When Rh_{W} in α-tungsten diphosphide (1 in 12) is calculated with r2SCAN meta-GGA, the substitutional energy is 0.33 eV.

When a vanadium-for-chromium substitution (site 2 of 2) in trigonal TiCrN2 (space group P-3m1) (1 in 12) is calculated with r2SCAN meta-GGA (remark: not the ground state; doubtful), the substitutional energy is -1.43 eV.

We ran SCAN+rVV10 on I_{Se} in tetragonal Al2GeSe (space group I-42d) (1 in 10) (remark: doubtful: it includes the strain energy of another functional's geometry) and found that its substitutional energy is 2.24 eV.

When Ti substituting for Al (site 4 of 5) in In3Al5P8 (space group R3m) (1 in 20) is calculated with DFT (PBEsol), the substitutional energy is 0.90 eV.

We ran optB86b-vdW on Bi_{Cd} in rock-salt cadmium oxide (1 in 16) (remark: doubtful: it includes the strain energy of another functional's geometry) and found that its substitutional energy is 0.17 eV.

When Pb_{Ge} in tetragonal BaPdGeSi2 (space group I4mm) (1 in 5) is calculated with HSE06 hybrid DFT (remark: doubtful: it includes the strain energy of another functional's geometry), the substitutional energy is 0.49 eV.

We ran vdW-DF2 on Re_{Ir} in rutile-type iridium oxide (1 in 8) (remark: doubtful: it includes the strain energy of another functional's geometry) and found that its substitutional energy is -2.20 eV.

When Ge substituting for In in YSc2InN4 (space group Cmmm) (1 in 6) is calculated with AM05 (remark: doubtful: it includes the strain energy of another functional's geometry), the substitutional energy is 0.45 eV.

When Cu substituting for Zn in chalcopyrite ZnSnP2 (space group I-42d) (1 in 8) is calculated with r2SCAN meta-GGA, the substitutional energy is 1.03 eV.

When Ge_{P} (next to 3 B and 1 Ga) in trigonal GaB2P2Sb (space group P3m1) (1 in 8) is calculated with GAM, the substitutional energy is 0.30 eV.

We ran DFT (PBEsol) on Al_{In} in monoclinic ScIn2Hf4N7 (space group C2/m) (1 in 4) and found that its substitutional energy is -2.59 eV.

We ran SevenNet-l3i5 (machine-learned potential) on Ru_{Ir} in cubic VIr3 (space group Pm-3m) (1 in 24) and found that its substitutional energy is 0.32 eV.

When Se substituting for O (next to 2 Ta) in Sr2TaNb4O9 (space group P4/mmm) (1 in 18) is calculated with DFT (PBEsol), the substitutional energy is 4.21 eV.

When S substituting for O (3-fold site) in SnSiO4 (space group Cmmm) (1 in 16) is calculated with DFT-LDA (remark: doubtful: it includes the strain energy of another functional's geometry), the substitutional energy is 4.61 eV.

When Ta_{Ga} (2-fold site) in tetragonal iron trigallide (FeGa3) (space group P42/mnm) (1 in 24) is calculated with SevenNet-l3i5 (machine-learned potential), the substitutional energy is 1.04 eV.

When Te_{Se} (site 1 of 3) in trigonal TaSn2S3Se3 (space group P3m1) (1 in 12) is calculated with rVV10, the substitutional energy is 0.73 eV.

We ran HSE06 hybrid DFT on Mg_{In} in rhombohedral Ag5In (space group R32) (1 in 4) and found that its substitutional energy is -0.26 eV.

We ran SG4 on Hf_{Y} (12-fold site) in cubic Y4O (space group Pm-3m) (1 in 32) (remark: doubtful: it includes the strain energy of another functional's geometry) and found that its substitutional energy is 0.22 eV.

We ran HSE06 hybrid DFT on Zr_{Al} in monoclinic aluminum niobate (1 in 6) and found that its substitutional energy is 0.30 eV.

When Sb substituting for Si (9-fold site) in MgRh6Si4 (space group P-6m2) (1 in 12) is calculated with HSE06 hybrid DFT (remark: doubtful: it includes the strain energy of another functional's geometry), the substitutional energy is 1.50 eV.

When Au_{Pd} in rhombohedral Sc4RhPd2In (space group R-3m) (1 in 8) is calculated with r²SCAN+SOC, the substitutional energy is 0.04 eV.

We ran PET-MAD-S 1.6+D3(BJ) (machine-learned potential) on La substituting for Sr (6-fold site) in Sr3Ga2As4 (space group C2/c) (1 in 12) and found that its substitutional energy is -0.25 eV.

We ran r²SCAN+rVV10+SOC on Ag_{Nb} in hexagonal Nb3Te4 (space group P63/m) (1 in 12) (remark: doubtful: it includes the strain energy of another functional's geometry) and found that its substitutional energy is 1.78 eV.

We ran GAM on W_{Mo} in monoclinic Sn2Mo2S7Te (space group Cm) (1 in 6) (remark: doubtful: it includes the strain energy of another functional's geometry) and found that its substitutional energy is 0.28 eV.